Computed values

Crystal & Case & Method & Result \\
\hline
CH2CHCCH* on TiSi2(131) (C54 phase, Si/Ti termination, cell with a < b < c) & - & rev-vdW-DF2 & zero-point energy change on adsorption 0.03 eV; net Bader charge on the adsorbate -2.12 e; work function change on adsorption (one adsorbate per 1.11 nm²) -0.05 eV; highest harmonic wavenumber of the adsorbate 3131 cm-1 \\
cyclo[CH2CH2CH2CH2CHCH] adsorbed on Mo/Si-terminated tetragonal MoSi2(110) & - & rev-vdW-DF2 & zero-point energy change on adsorption -0.02 eV; net Bader charge on the adsorbate -1.30 e; work function change on adsorption (one adsorbate per 1.25 nm²) -0.49 eV; highest harmonic wavenumber of the adsorbate 2968 cm-1 \\
AlH2F adsorbed on the Al/Ru termination of RuAl(110) & - & rev-vdW-DF2 & zero-point energy change on adsorption 0.02 eV; net Bader charge on the adsorbate 0.54 e; work function change on adsorption (one adsorbate per 1.01 nm²) 0.49 eV; highest harmonic wavenumber of the adsorbate 1771 cm-1 \\
Al(dmap)(CH3)2 adsorbed on Al/Cu-terminated η2-CuAl(001) (axes b < c < a) & dmap: 1-dimethylamino-2-propoxide & rev-vdW-DF2 & zero-point energy change on adsorption 0.02 eV; net Bader charge on the adsorbate -0.55 e; work function change on adsorption (one adsorbate per 1.48 nm²) -0.92 eV; highest harmonic wavenumber of the adsorbate 3032 cm-1 \\
adsorbed AlF2I on Al-terminated NiAl(100) & - & rev-vdW-DF2 & zero-point energy change on adsorption 0.01 eV; net Bader charge on the adsorbate -1.34 e; work function change on adsorption (one adsorbate per 1.0 nm²) 0.60 eV; highest harmonic wavenumber of the adsorbate 804 cm-1 \\
Zr(CH3)2Cp2 adsorbed on Si-terminated ZrSi2(021) (axes c < a < b) & - & rev-vdW-DF2 & zero-point energy change on adsorption 0.05 eV; net Bader charge on the adsorbate -0.11 e; work function change on adsorption (one adsorbate per 1.53 nm²) -1.61 eV; highest harmonic wavenumber of the adsorbate 3161 cm-1 \\
ZrBr4 adsorbed on Al-terminated D023-ZrAl3(110) & - & rev-vdW-DF2 & zero-point energy change on adsorption 0.01 eV; net Bader charge on the adsorbate -1.35 e; work function change on adsorption (one adsorbate per 1.47 nm²) 0.15 eV; highest harmonic wavenumber of the adsorbate 217 cm-1 \\
HMe-amd adsorbed on Ni/Si-terminated NiSi(010) (axes b < a < c) & HMe-amd: N,N'-dimethylacetamidine & rev-vdW-DF2 & zero-point energy change on adsorption 0.06 eV; net Bader charge on the adsorbate -1.21 e; work function change on adsorption (one adsorbate per 1.16 nm²) -0.94 eV; highest harmonic wavenumber of the adsorbate 3189 cm-1 \\